With rev-vdW-DF2//r²SCAN+rVV10, we obtain for the reaction O-VO(OiPr)2* + H2O → O-V(OH)2(OiPr)2* (addition across a double bond; following O-H* + VO(OiPr)3 → O-VO(OiPr)2* + iPrOH; the grafted V is bonded to one O of the surface) on hydroxylated α-cristobalite SiO₂(101) with 4.9 single silanols per nm² (1.63 nm² simulation cell) (remark: not checked against measurements; a higher saddle may lie on the way) an activation barrier (from the adsorbed state) of 1.05 eV, a transition-state energy (relative to the separated reactants) of 0.37 eV and a reverse barrier of 0.13 eV.